amorphous Ga9Si6Te57.8Se27.2 was studied in a learned potential, where its volumetric mass density equals 5.070 g/cm3, its number density (ρ$_N$) equals 29.587 atoms/nm³ and its average coordination number Z equals 2.490.
Within HSE06 hybrid DFT, a fluorine-on-oxygen substitution in Mg$_{14.29}$Al$_{28.57}$O$_{57.14}$ glass (remark: this method failed its lab check; a learned potential made the glass) is found to have a site-to-site standard deviation of the ε(0/-1) transition level relative to the valence band maximum of 0.22 eV.